Simulation summary

Q: What does r2SCAN+rVV10 give for Li5PO in C2/m?
A: The formation energy is -1.28 eV per atom.

Task: estimate the DFT (r2SCAN) result for NbPtSi in Pnma.
Answer: formation energy -0.86 eV per atom

Task: estimate the DFT-PBE result for BaAuAs in P63/mmc.
Answer: formation energy -0.95 eV per atom

In experiments on MnSO4 (orthorhombic, Cmcm), the formation enthalpy is -1065.2 kJ/mol.
Q: What does r2SCAN+U give for MnSO4 in Pmn21?
A: The formation energy is -1.84 eV per atom.